{"compound": "orthorhombic Pt3Sb2", "space_group": "Ibam", "system": "(110) surface plane, 16.7 Å thick film", "method": "r²SCAN", "mean nearest-neighbour (NN) spacing [Å]": 2.600, "separation of the film's two opposite outermost atomic planes [Å]": 15.84, "smallest interatomic separation [Å]": 2.554}
{"compound": "monoclinic Mn2VPO7", "space_group": "Cm", "system": "neutral vanadium self-interstitial, 33-atom host supercell", "method": "GGA-PBEsol", "cell spin magnetic moment [μ_B]": 33, "maximum spin magnetic moment on a single atom [μ_B]": 4.129}
{"compound": "trigonal PtCu2", "space_group": "P-3m1", "system": "(11-20) surface plane, 5.3 Å thick film", "method": "EV93", "work function φ [eV]": 4.09}
{"compound": "tetragonal Pd9In2Sb", "space_group": "P4/mmm", "system": "neutral Pd-site vacancy (VPd) (site 4 of 4), vs. pure elements, 24 atoms/cell", "method": "r2SCAN+D3(BJ)", "ΔEf [eV]": 1.15}
{"compound": "orthorhombic AuCu4Sn3", "space_group": "Pmm2", "system": "neutral Sn-site vacancy (VSn) (site 1 of 3), 32-atom host supercell", "method": "HSEsol", "electronic density of states near the Fermi level (within about 0.4 eV) [states/eV per atom]": 0.352}
{"compound": "tetragonal CsNa2SbSe4", "space_group": "I-42m", "system": "substitutional As on the Se site (AsSe), 1 of 16 replaced", "method": "HSE", "calculated largest energy gap near the Fermi level [eV]": 1.342, "calculated E_gap (HOMO-LUMO) [eV]": 1.342, "cell spin magnetic moment [μ_B]": 1, "maximum spin magnetic moment on a single atom [μ_B]": 0.482}
{"compound": "hexagonal NbRuSi", "space_group": "P-62m", "method": "r²SCAN", "enthalpy of formation [eV per atom]": -0.70}
{"compound": "monoclinic Sb3Te2", "space_group": "C2/m", "method": "GGA-PBEsol", "electronic density of states near the Fermi level (within about 0.4 eV) [states/eV per atom]": 0.469}
{"compound": "orthorhombic ordered Cd0.8Zn0.2S0.8Se0.2", "space_group": "Imm2", "system": "(010) surface plane, 4.1 Å thick film", "method": "r²SCAN", "EA [eV]": 3.63}
{"compound": "tetragonal LaCuIrGe2", "space_group": "I-4m2", "system": "(100) surface plane, 4.2 Å thick film", "method": "r2SCAN+SOC", "electronic density of states near the Fermi level (within about 0.2 eV) [states/eV per atom]": 0.649}
{"compound": "AgCu3", "space_group": "P4/nmm", "system": "(001) surface, 13.7 Å film", "method": "r²SCAN", "electronic density of states near the Fermi level (within about 0.2 eV) [states/eV per atom]": 0.271}
{"compound": "rhombohedral KAgF6", "space_group": "R-3m", "method": "SevenNet-l3i5+D3(BJ) (machine-learned potential)", "enthalpy of formation [eV per atom]": -1.36}
{"compound": "YScIr", "space_group": "Pnma", "method": "HSE", "calculated bandgap [eV]": 0.00}
{"compound": "tetragonal Sc4AsTe4", "space_group": "I4/m", "method": "GGA-PBEsol", "B0 [GPa]": 55}
{"compound": "SrCu3Ge2", "space_group": "P63/mmc", "system": "neutral Cu vacancy (7-fold site), 36-atom cell", "method": "r²SCAN", "electronic density of states near the Fermi level (within about 0.4 eV) [states/eV per atom]": 0.382}
{"compound": "beta-copper(II) orthovanadate", "system": "substitutional Bi on the Cu site (Bi_Cu) (site 1 of 2), 1 of 6 replaced", "observed": "undoped Cu3V2O8 (phase not stated): band gap = 2.28 eV (hydrothermal sample, PVP-assisted)", "method": "r2SCAN+rVV10", "remark": "not the ground state", "calculated largest energy gap near the Fermi level [eV]": 0.783, "calculated E_gap (HOMO-LUMO) [eV]": 0.000}